Computed values

* Fm-3m Cu(100) on P-43m Cu3TaS4(100): r2SCAN+rVV10 (remark: this method failed a lab check: work of separation) interfacial work of separation 1.03 J m⁻²
* calcium peroxide (001) on a cubic cadmium sulfide (110) substrate: r2SCAN+rVV10 interfacial work of separation 0.381 J m⁻², shortest film–substrate distance 2.42 Å, interface dipole -0.488 eV
* monoclinic hafnium oxide (10-1) on a sodium bifluoride (01-12) substrate: r2SCAN+rVV10 interfacial work of separation 1.19 J m⁻², shortest film–substrate distance 2.22 Å, interface dipole 1.24 eV
* P63/mmc WS2(0001) on F-43m SiC(111)B: r2SCAN+rVV10 interfacial work of separation 0.628 J m⁻², shortest film–substrate distance 2.30 Å, interface dipole -0.433 eV
* C2/m Y2Si2O7(110) on Fd-3m Ge(111): r2SCAN+rVV10 interfacial work of separation 0.822 J m⁻², shortest film–substrate distance 1.93 Å, interface dipole -1.04 eV
* platinum(100) on an InGa3N4(010) [wurtzite (11-20)] substrate: r2SCAN+rVV10 (remark: this method failed a lab check: work of separation) interfacial work of separation 2.91 J m⁻²
* Cr(110) on N-ended TaN(0001) (tungsten carbide structure): r2SCAN+rVV10 interfacial work of separation 5.60 J m⁻², adhesion work (no more than twice the surface energy of the metal) 5.60 J m⁻², contact angle θ 38.1 deg, vertical distance across the interface 1.34 Å
* Ru7B3(0001) on a titanium(0001) substrate: r2SCAN+rVV10 interfacial work of separation 6.12 J m⁻², shortest film–substrate distance 2.41 Å, contact potential across the interface -0.0335 eV